Computed values

We ran r2SCAN on AgPbSeF(100) in P4/nmm (d_slab = 12.3 Å) and found that its theoretical minimum direct band gap is 1.611 eV. When YInV₂O₈(100) in I-4m2 (d_slab = 3.5 Å) is calculated with r²SCAN+D3(BJ)-ATM, the theoretical minimum direct band gap is 2.786 eV. When the (010) surface of In2PSb in Cm (10.9 Å film) is calculated with LDA, the theoretical minimum direct band gap is 0.759 eV. We ran HSE12s+SOC on LaTlSeTe(11-20) in R3m (d_slab = 8.9 Å) and found that its theoretical minimum direct band gap is 2.235 eV. We ran LDA on MgTlO₆I(11-20) in P312 (d_slab = 10.4 Å) and found that its theoretical minimum direct band gap is 0.569 eV. We ran r2SCAN on CsRb₄I₅(11-20) in R-3m (d_slab = 10.4 Å) and found that its theoretical minimum direct band gap is 4.114 eV. We ran PBEsol+D3(BJ) on the (001) surface of CaPbO3 in Pnma (11.3 Å film) and found that its theoretical minimum direct band gap is 0.796 eV. When an isolated sheet of Al₂Se₅ in C2/m (number of layers: 1) is calculated with HSE06+D3, the theoretical minimum direct band gap is 2.572 eV and the hole conductivity effective mass (directional harmonic mean) is 0.475 m_e. When H₂Cd₂O₃ in P-3m1 is calculated with HSE06+D3, the theoretical minimum direct band gap is 2.194 eV. We ran r2SCAN on the (010) surface of Hg2Zn3Te5 in Cm (6.6 Å film) and found that its theoretical minimum direct band gap is 1.593 eV. When the (11-20) surface of InSnBr3 in R3c (4.0 Å film) is calculated with PBEsol, the theoretical minimum direct band gap is 2.998 eV. We ran r2SCAN on SrBiO₂Br(010) in P2₁/m (d_slab = 10.6 Å) and found that its theoretical minimum direct band gap is 3.535 eV.